{"compound": "Mo₂CF₂", "space_group": "No. 164", "method": "an independent-particle absorption spectrum (r2SCAN, shifted to HSE06's gap)", "IPA optical dielectric constant": 24.81, "polarization anisotropy of the absorption onset [eV]": 0.02, "optical absorption coefficient α at 1310 nm [per μm]": 10.91, "double refraction for 1310 nm light": 4.444, "real refractive index (1310 nm)": 8.16, "calculated absorption onset relative to the band gap [eV]": 0.09}
{"compound": "AgScS₂", "space_group": "No. 62", "method": "r2SCAN with independent particles and HSE06's gap", "IPA optical dielectric constant": 7.24, "polarization anisotropy of the absorption onset [eV]": 0.38, "maximum theoretical power conversion efficiency (PCE) of a solar absorber layer 500 nm thick [%]": 8.1, "optical absorption coefficient α at 589 nm [per μm]": 0.00}